Simulation summary

nitrogen-containing SiO2 on the (001) surface of silicon, Si atom (bonded to 1 Cl at 2.06 Å and 3 Si at 2.34 to 2.39 Å; bonded to the added Cl; 1.4 Å into the Si from the interface) at a Si dangling bond (backed by three Si) with added Cl (charge 0; 0.4 Å into the Si from the interface) in a stack by r2SCAN ΔSCF on HSE06 geometries (remark: atoms' shifts narrowly missed their lab check; one small model of the interface; the frozen core made Si's shifts 12% too large in test molecules) → Si 2p CLS vs. the same atom with the defect absent 0.73 eV